DFT results

Calculations on Ag2ZnTiTe4 (I-4) with r²SCAN yield a hole effective mass (harmonic mean over directions) of 0.488 m0.

Calculations on monoclinic ordered Na0.25Li0.75CuS (C2/m) with HSE12s yield a hole effective mass (harmonic mean over directions) of 0.482 m0.

Calculations on trigonal Mg2SrPAs (P3m1) with r²SCAN yield a hole effective mass (harmonic mean over directions) of 0.339 m0.

With AM05, we obtain for Cd3In2GaAs3S3 (Cm) (remark: doubtful: the gap is so narrow that the bands may be inverted) a hole effective mass (harmonic mean over directions) of 0.062 m0.

Calculations on trigonal HgLaO6I (P312) with rVV10 (remark: doubtful) yield a hole effective mass (harmonic mean over directions) of 3.480 m0.

With TM, we obtain for tetragonal VCu2AuSe4 (P-42m) a hole effective mass (harmonic mean over directions) of 0.491 m0.

Calculations on trigonal PtSn2S2Se4 (P3m1) with r²SCAN+rVV10 yield a hole effective mass (harmonic mean over directions) of 1.125 m0, a G_VRH of 23.55 GPa, a Young's modulus (Voigt–Reuss–Hill average) of 58.68 GPa, an elastic stiffness constant C11 of 140.1 GPa and an elastic stiffness constant C12 of 38.95 GPa.

With LDA, we obtain for monoclinic PbSnZn2Mg2O8 (C2/m) (remark: doubtful) a hole effective mass (harmonic mean over directions) of 0.855 m0.

With rVV10, we obtain for monoclinic ordered Ba0.5Sr1.5TeBr2 (Pm) a hole effective mass (harmonic mean over directions) of 0.708 m0, a G_VRH of 9.75 GPa, a Young's modulus (Voigt–Reuss–Hill average) of 25.21 GPa, a highest zone-center phonon frequency of the computed cell of 150.8 1/cm, an E_mix (ref. Sr2TeBr2 and Ba2TeBr2, both R-3m) of 3.450 meV atom⁻¹ and a Poisson's ratio (Voigt–Reuss–Hill average) of 0.292.

Calculations on rhombohedral FeCsF6 (R-3m) with PBEsol+SOC (remark: doubtful) yield a hole effective mass (harmonic mean over directions) of 6.186 m0.

Calculations on tetragonal MgCuAgSiSe4 (I-4) with r²SCAN+D3(BJ)-ATM yield a hole effective mass (harmonic mean over directions) of 0.430 m0.

With HSE, we obtain for Cs2Rb2BeAsP (R3m) a hole effective mass (harmonic mean over directions) of 1.401 m0, a G_VRH of 5.62 GPa, a Young's modulus (Voigt–Reuss–Hill average) of 14.95 GPa, a highest zone-center phonon frequency of the computed cell of 823.5 1/cm, an E_mix (ref. Cs2Rb2BeP2 and Cs2Rb2BeAs2, both R-3m) of 0.317 meV atom⁻¹ and a Poisson's ratio (Voigt–Reuss–Hill average) of 0.330.